Simulation summary

Au3Cu2 (I4/mmm); r2SCAN+D3(BJ)+SOC (remark: doubtful: it includes the strain energy of another functional's geometry); formation energy from the elements -0.05 eV atom⁻¹
Pd7Ag6 (R-3m); r²SCAN; formation energy from the elements 0.01 eV atom⁻¹
W4Se5Te3 (P3m1); MS2 (remark: doubtful: it includes the strain energy of another functional's geometry); formation energy from the elements -0.37 eV atom⁻¹
TiVNi2Si3Ge (C2/m); r²SCAN; formation energy from the elements -0.32 eV atom⁻¹
CoCuInSb (Pmn21); r²SCAN; formation energy from the elements 0.13 eV atom⁻¹
In4Sn5 (C2/m); HSE (remark: doubtful: it includes the strain energy of another functional's geometry); formation energy from the elements 0.08 eV atom⁻¹
SrLa2SnO6 (P21/c); r2SCAN+D3(BJ); formation energy from the elements -2.99 eV atom⁻¹
V3AsN (Cmcm); HSE (remark: doubtful: it includes the strain energy of another functional's geometry); formation energy from the elements -0.86 eV atom⁻¹
Mg3Hf2ZrNi3 (Amm2); AM05 (remark: doubtful: it includes the strain energy of another functional's geometry); formation energy from the elements -0.14 eV atom⁻¹
HfVGa (P4/nmm); HSE (remark: doubtful: it includes the strain energy of another functional's geometry); formation energy from the elements -0.41 eV atom⁻¹
MgCdS2 (Cm); HSE (remark: doubtful: it includes the strain energy of another functional's geometry); formation energy from the elements -1.14 eV atom⁻¹
K5H4F (Immm); HSE; formation energy from the elements -0.73 eV atom⁻¹
Fe4CoPt2Ni (P4mm); GGA-PBEsol; formation energy from the elements -0.08 eV atom⁻¹
La4Al3GaO12 (P-1); GGA-PBEsol; formation energy from the elements -3.24 eV atom⁻¹
Y3Au2Ga (P4/mmm); HSE (remark: doubtful: it includes the strain energy of another functional's geometry); formation energy from the elements -0.83 eV atom⁻¹
CaCoO2 (Cmmm); SCAN+rVV10 (remark: doubtful: it includes the strain energy of another functional's geometry); formation energy from the elements -2.15 eV atom⁻¹
Ta2Pt3S2Se8 (C2/m), sheet, 1 layer; N12 (remark: doubtful: it includes the strain energy of another functional's geometry); formation energy from the elements -0.48 eV atom⁻¹
Pb7S3Se4 (C2/m); r²SCAN; formation energy from the elements -0.68 eV atom⁻¹
Al2Ga2Se4TeS (P1); GGA-PBEsol; formation energy from the elements -0.64 eV atom⁻¹
Ti3ZrO8 (I-42m); GGA-PBEsol; formation energy from the elements -3.18 eV atom⁻¹
Mn7AsP3 (P-6m2); r²SCAN; formation energy from the elements -0.41 eV atom⁻¹
BaCa4TeSe4 (C2/m); r²SCAN; formation energy from the elements -2.22 eV atom⁻¹
Hf2Nb3C2N3 (C2/m); GGA-PBEsol; formation energy from the elements -1.21 eV atom⁻¹
MoWCo3Pt4 (Cm); GGA-PBEsol; formation energy from the elements -0.20 eV atom⁻¹
MgPtIn (F-43m); r2SCAN+SOC (remark: doubtful: it includes the strain energy of another functional's geometry); formation energy from the elements -0.65 eV atom⁻¹
YCuSTe (P21/c); optB88-vdW (remark: doubtful: it includes the strain energy of another functional's geometry); formation energy from the elements -1.30 eV atom⁻¹
Y4AlCl5 (C2/m); r2SCAN+D3(BJ)-ATM; formation energy from the elements -1.84 eV atom⁻¹
AsPN2F4 (Cm); PET-MAD-S 1.6+D3(BJ) (machine-learned potential); formation energy from the elements -1.52 eV atom⁻¹
Ti3Nb2C4 (C2/m); DFT-LDA (remark: doubtful: it includes the strain energy of another functional's geometry); formation energy from the elements -0.86 eV atom⁻¹
Sc4GaC2Sb (P-6m2); r²SCAN; formation energy from the elements -0.80 eV atom⁻¹
HfTiZr2Ni2Si6 (Cm); GGA-PBEsol; formation energy from the elements -0.54 eV atom⁻¹
Au2Sb (P63/mmc); PET-OMat-S (machine-learned potential); formation energy from the elements 0.00 eV atom⁻¹